Computed values

monoclinic hafnium oxide in P21/c, No. 14, Nb-for-Hf substitution adjacent to a Sr-for-Hf substitution, charge -2, spin 1/2, about C1 symmetry, nucleus: Nb with 7 O at 1.93 to 2.32 Å, part of the defect and with the most spin; hybrid DFT (HSE06) (remark: transition-metal guests' couplings missed their lab check; the orbital term is left out, and may be large); anisotropic hyperfine constant b of ⁹³Nb (A∥ = a + 2b): -102 MHz
single Zn adatom on Si(111) with one CH3 on each top Si atom, not reacted with the substrate; HSE06+D3(BJ)//r²SCAN+rVV10 (remark: the same calculation in r2SCAN+rVV10 missed its lab check); single-atom adsorption strength relative to the gas-phase atom (higher = more strongly bound): 0.19 eV
amorphous In-Ga-Zn oxide (In:Ga:Zn = 2:2:1), O atom (of a hydroxyl; neighbours Ga at 1.88 Å (which has 4 O), Ga at 1.96 Å (4 O); H at 0.991 Å; 0.99 Å from the defect) at interstitial H (charge +1; as a hydroxyl; nearest metals Ga at 2.4 Å, Ga at 2.4 Å, In at 2.9 Å, In at 3.1 Å and Ga at 3.1 Å), 1 eV broadening, energy scale calibrated to ZnO's measured peak; r²SCAN with half a core hole (remark: such values missed their lab check; a learned potential made the glass); leading-edge position of the O K-edge XAS at σ_abs = 0.25 Mb: 534.45 eV; centroid energy of the O K-edge absorption spectrum between 528 and 548 eV: 540.59 eV; energy of the 1st of 2 peaks in the oxygen K-edge X-ray absorption spectrum: 535.7 eV; O K-edge NEXAFS peak energy (2nd peak out of 2): 540.2 eV
gaseous AlH2(nPr), name: dihydrido(propyl)aluminium; G0W0@ωB97X-D3(BJ)//ωB97X-D3(BJ) (remark: not checked against measurements); EB of occupied level 8 (numbered from the HOMO, degenerate levels grouped): 15.3 eV; EB of occupied level 9 (numbered from the HOMO, degenerate levels grouped): 15.9 eV; EB of occupied level 10 (numbered from the HOMO, degenerate levels grouped): 19.4 eV; EB of occupied level 11 (numbered from the HOMO, degenerate levels grouped): 22.0 eV; EB of occupied level 12 (numbered from the HOMO, degenerate levels grouped): 24.9 eV
amorphous indium gallium oxide with an atomic In:Ga ratio of 1:2, Ga atom (bonded to 6 O; 3.71 Å from the defect) at an O vacancy holding two H (charge +2; as one H on metal and a hydroxyl; the missing O was bonded to 2 In and 1 Ga; nearest metals Ga at 1.9 Å, In at 2.7 Å, Ga at 3.0 Å, Ga at 3.2 Å and In at 3.4 Å); LAK on r²SCAN geometries (remark: such values missed their lab check; a learned potential made the glass); ⁷¹Ga quadrupolar coupling constant C_Q: 16.5 MHz
a Si dangling bond (backed by three C) near the interface of SiO2 on the polar faces of 4H-SiC (model 3), 0.6 Å into the 4H-SiC from interface 1, the Si face, (0001), of 4H-SiC against SiO2, total charge 0, reaction: Si• + H2O → Si-OH + H; r²SCAN+rVV10 (remark: one path at one site in one model; the released atom ends up bonded, not free; not checked against measurements); ΔE_rxn: -2.38 eV
bare molybdenum (110) substrate, band of the skeletal bend at CH bonded to two C and three Mo (the 2nd highest in wavenumber of 5 such; 2 modes per cell) at the reacting site after the step Pt(MeCp)Me3 → Pt(MeCp)Me2* + Me*, 1.1 nm² supercell; r²SCAN+rVV10 (remark: not checked against measurements; other bonds also changed, which the equation doesn't show; the product may have lower forms); IR intensity per cell with the field normal to the surface: 2.5 km/mol
SiO2(101) (α-cristobalite, single SiOH: 4.9 nm⁻²), Ga atom (bonded to 3 I, and to O of the surface) of intact adsorbed GaI3, θ = 0.61 nm⁻²; PBEsol ΔSCF on r²SCAN+rVV10 geometries (remark: its lab check passed, but had no case like this; its calibration, in a metal, may not carry over); BE(Ga 2p3/2) relative to E_vac of the surface prior to adsorption (single-line experimental calibration): 1123.96 eV
tetragonal ordered AlSb0.5As0.5 in P-4m2, No. 115, Ti at an interstitial site, ordered alloy, elemental reference states for all atomic chemical potentials; r²SCAN+rVV10 with HSE06 band edges (remark: a lower state may be missing; not checked against measurements); formation energy with the Fermi level at midgap: 0.60 eV; thermodynamically stable charge state at EF = E_VBM + Eg/2: 1 e
amorphous indium zinc oxide with an atomic In:Zn ratio of 1:2, O atom (bonded to 2 In and 2 Zn at 1.99 to 2.20 Å), melt-quench model no. 5, without defects; DFT (r2SCAN) (remark: such values missed their lab check; a learned potential made the glass); ¹⁷O C_Q: -2.01 MHz; asymmetry parameter of the nuclear quadrupole interaction: 0.81
diamond (carbon), N at a substitutional site adjacent to Sn at a substitutional site, q = -1, point group Cs; PBEsol at r²SCAN's lattice; interatomic distance d_N–C from the defect N, averaged over 2 adjacent C atoms: 1.349 Å
pristine (-111) facet of m-ZrO2, C atom (bonded to 3 H and N; C-N 1.43 Å) of intact adsorbed Ta(NMe2)5, θ = 0.75 nm⁻²; HSE06 ΔSCF on r²SCAN+rVV10 geometries (remark: its lab check passed, but had no case like this; partly dissociated, with a bond stretched by over 18%); BE(C 1s) relative to E_vac of the surface prior to adsorption (single-line experimental calibration): 290.80 eV
beta-Ga2O3 in C2/m, C on O's site next to Li on Ga's site, charge +2, at a 6-fold site of Ga, 3-fold site of O and a 4-fold site of O, C1 symmetry, local vibrational mode: the highest of 3, mainly a stretch of O-C; DFT (r2SCAN) (remark: its lab check passed, but had no case like this; the structure may be metastable in r2SCAN); vibrational frequency in the harmonic approximation: 1349 cm⁻¹; harmonic LVM frequency (defect carbon as ¹³C instead of ¹²C): 1314 cm⁻¹; ω_harm (¹⁶O→¹⁸O, one O at 1.28 Å from defect C): 1330 cm⁻¹
4H-silicon carbide, Fe at an interstitial site, 4H polytype, charge +2, atom: C with 4 Si at 1.92 to 1.95 Å and 1 Fe at 2.18 Å, 2.2 Å from the defect; PBEsol ΔSCF on r²SCAN geometries (remark: such values missed their lab check); C 1s core-level shift relative to the same site in the perfect crystal: 1.42 eV; ΔEB(C 1s) relative to the perfect-crystal C site average: 1.45 eV
AlN(10-10), with one F on each top Al and one H on each top N, etch step *AlF + *N + HF(g) + H2O(g) → *AlF-F + *N-H + H2O(g), where F is shared with Al (HF splitting its H-F bond over AlF and N, with H2O as the proton's relay), 0.93 nm² cell; r²SCAN+rVV10 (remark: not checked against measurements; a better way to the gas may need less); E_des of the gaseous product: 0.73 eV
reaction Al(N(CH3)2)(dmap)* → Al(dmap)* + N(CH3)2* on Al/Cu-terminated θ-CuAl2(101), dmap: 1-dimethylamino-2-propoxide; r²SCAN+rVV10//rev-vdW-DF2 (remark: this method puts whole depositions too far uphill); surface reaction energy ΔE, each adsorbate in its own cell: -0.12 eV